First-principles data

[DFT (r2SCAN)] Ti substituting for Co at the Σ11 (113)[1-10] symmetric tilt grain boundary in fluorite CoSi2, substituting on the most open Co site, one solute atom per 0.94 nm² (remark: not checked against measurements): E_seg relative to a substitutional site in bulk CoSi2 (negative if bound) = -0.86 eV